Calculated properties

Cu2Al2Te3Se (C2), Cu vacancy / DD-RSH-CAM / (-/0) charge transition level above the VBM: 0.06 eV / (-/0) charge transition level below the CBM: 2.42 eV
monoclinic V2O5 (#12), (311) face, top layer half a plane of O, then V, half a plane of O and O, from the bulk band edges / HSE06 / electron affinity χ: 6.18 eV; vs experimental value: V2O5 (Pmmn): electron affinity 6.46 eV